Crystal	Case	Functional	Remark	Specific resistance [fΩ m²]	Average reflection probability for electrons incident from the lower CoSi2 [%]	R̄ for electrons incident from the upper MoSi2 [%]	Area-normalised Landauer conductance, G/A [×10¹⁵ S/m²]
Si-terminated fluorite CoSi2(111) / C11b MoSi2(110) junction	listed from the bottom up, matched at 4:3 surface cells, strained by up to 2.2%, close-packed rows parallel	PBEsol + Landauer transport	the same calculation in r2SCAN missed its lab check on sharp joins of pure metals; an idealized interface; sensitive to the cell, as the crystal has few channels; a lower structure may exist	8.99	91.1	40.2	0.07303